DFT results

InSb$_{2}$Se (space group P$\bar{1}$, triclinic)
functional: r²SCAN
formation energy from the elements: -0.28 eV/atom